DFT results

Crystal; Symmetry; Functional; Shear elastic modulus [GPa]; Elastic modulus [GPa]
Hf3AlC2 MAX phase; -; r2SCAN+rVV10; 134; 316
HoMgIn; P-62m; r2SCAN+rVV10; 47; 113
BaCu2O2; I41/amd; DFT (r2SCAN); 23; 62
PrY3S6; P21/m; r2SCAN+rVV10; 37; 95
Fe4CoGe; P4/mmm; DFT-PBEsol; 100; 259
GdTa4O12; Pm; DFT (r2SCAN); 71; 176
YHf2Ru3; P4/mmm; DFT-PBEsol; 84; 217
Y2NiGe6; Amm2; DFT (r2SCAN); 63; 153
Cu2MgO3; Pmmn; r2SCAN+U; 70; 174
β-ThSiO4; -; DFT (r2SCAN); 72; 187
Ti2Si; I4/mcm; DFT (r2SCAN); 109; 264
Y6Mg5Sn; Cmmm; DFT (r2SCAN); 29; 73